First-principles data

[HSE06 on r2SCAN+rVV10 geometries] freestanding Hf0.5Zr0.5O2 membrane with (011) faces and 8 cation layers, derived from the polar oIII polymorph (Pca2_1), polar c axis, alternating Hf and Zr planes, under -1.5% biaxial strain, clean surfaces (remark: not checked against measurements; it may have no barrier to the lower form; only metastable; the k-mesh can miss a band edge): electron affinity E_vac − E_C (bulk E_C, surface with positive bound polarization charge) = 0.18 eV, electron affinity χ of the negatively poled surface, referenced to the bulk conduction band minimum = 2.36 eV
[one-shot HSE06 on r2SCAN+rVV10 orbitals and geometries] isolated slab with 5 metal-atom layers built from bulk non-polar Pbcn HfO2 in the (111) orientation, planes indexed in a 4.9 × 5.7 × 5.2 Å lattice, strained by -3% along both in-plane axes, bare surfaces (remark: not checked against measurements; it may have no barrier to the lower form; only metastable; the k-mesh can miss a band edge): electron affinity from the bulk band edge for the surface with the higher vacuum level = 2.14 eV, electron affinity from the bulk CBM at the surface with the lower vacuum level = 1.39 eV